Computed values

At the rev-vdW-DF2 level, a free-standing 2D crystal of SnGeS₂ in P2₁/m, monoclinic (1-layer) shows a hole effective mass (harmonic mean over directions) of 0.405 m_0.

According to WC, AlGaB₂N₄ in Amm2, orthorhombic has a hole effective mass (harmonic mean over directions) of 0.625 m_0.